Q: What does SevenNet-l3i5 (machine-learned potential) give for tetragonal Cr2Pt4NiPd (space group I4/mmm, No. 139)?
A: The mean atomic volume is 14.4 Å³/atom.